InBN2 (P3m1, No. 156), in the unit cell of GaBN2; DFT-PBEsol; mh* (harmonic average over directions) 0.643 m0
PdCuSn (P4/nmm, No. 129); MACE-MPA-0 (machine-learned potential); bulk elastic modulus 98 GPa
In5Ga2As2Sb5 (R3m, No. 160), external pressure of 1 GPa; DFT-r2SCAN; volumetric change -1.932 %
WHfSi3C5 (P3m1, No. 156); DFT (LDA); density of states within about 0.2 eV of the Fermi energy 0.339 states/eV per atom